{"compound": "PdBF₇", "space_group": "P2₁", "method": "r²SCAN", "crystal density [g cm⁻³]": 3.19, "energy relative to the most stable decomposition products [meV per atom]": 54, "E_coh per atom [eV per atom]": 3.86, "DOS at E_F [per eV per atom]": 0.18}